DFT results

When BeCoAlO4 [Pnma] is calculated with r2SCAN, the shear modulus is 163 GPa and the Young's modulus is 399 GPa. We ran r2SCAN on KBa14GdSc16O40 [Pm] and found that its shear modulus is 53 GPa and its Young's modulus is 135 GPa. When Ba3Sc2O6 [I4/mmm] is calculated with r2SCAN, the shear modulus is 49 GPa and the Young's modulus is 126 GPa. When BaSr2La2YTe6 [P-3m1] is calculated with r2SCAN+rVV10, the shear modulus is 24 GPa and the Young's modulus is 61 GPa. We ran r2SCAN on Cu2HgGeTe2S2 [Fmm2] and found that its shear modulus is 22 GPa and its Young's modulus is 58 GPa. When MgZn3O4 [P-43m] is calculated with r2SCAN, the shear modulus is 43 GPa and the Young's modulus is 118 GPa. We ran r2SCAN+rVV10 on Li3Sc4O5 [P-3m1] and found that its shear modulus is 29 GPa and its Young's modulus is 77 GPa. We ran r2SCAN on GdPaSn2V8O28 [P-1] and found that its shear modulus is 25 GPa and its Young's modulus is 49 GPa. When GaAlTe2 [R3m] is calculated with r2SCAN+rVV10, the shear modulus is 16 GPa and the Young's modulus is 41 GPa. When ThZr2O6 [C2/m] is calculated with r2SCAN, the shear modulus is 58 GPa and the Young's modulus is 154 GPa. We ran r2SCAN on ZnAlPS [Pna21] and found that its shear modulus is 41 GPa and its Young's modulus is 105 GPa. We ran r2SCAN on MgS [P4] and found that its shear modulus is 52 GPa and its Young's modulus is 126 GPa. We ran r2SCAN on IrPd2Sb3 [Pnma] and found that its shear modulus is 40 GPa and its Young's modulus is 108 GPa. We ran r2SCAN+rVV10 on Bi14GeTcAs8S12 [P3m1] and found that its shear modulus is 25 GPa and its Young's modulus is 63 GPa. When V4ZnSi7 [C2/c] is calculated with r2SCAN, the shear modulus is 128 GPa and the Young's modulus is 310 GPa. When Cu11Hg4Ge5Te20 [I-42m] is calculated with r2SCAN, the shear modulus is 22 GPa and the Young's modulus is 58 GPa. We ran r2SCAN on Ni16Ge15Sb [Pm] and found that its shear modulus is 60 GPa and its Young's modulus is 157 GPa. When BaTiN2 [Pbca] is calculated with r2SCAN+rVV10, the shear modulus is 27 GPa and the Young's modulus is 74 GPa. We ran r2SCAN+rVV10 on SrCa2SnTe4 [R-3m] and found that its shear modulus is 26 GPa and its Young's modulus is 65 GPa. When Ta2Co3Be [P63/mmc] is calculated with r2SCAN, the shear modulus is 95 GPa and the Young's modulus is 246 GPa. We ran r2SCAN on CaLa2ZrO6 [P21/c] and found that its shear modulus is 65 GPa and its Young's modulus is 169 GPa. We ran r2SCAN on Na3Ti3Mo4Si4N16 [Pm] and found that its shear modulus is 90 GPa and its Young's modulus is 217 GPa. When ZrTiNi6 [P63/mmc] is calculated with r2SCAN, the shear modulus is 97 GPa and the Young's modulus is 251 GPa. We ran r2SCAN on Sc2Hf3N6 [C2/m] and found that its shear modulus is 132 GPa and its Young's modulus is 326 GPa.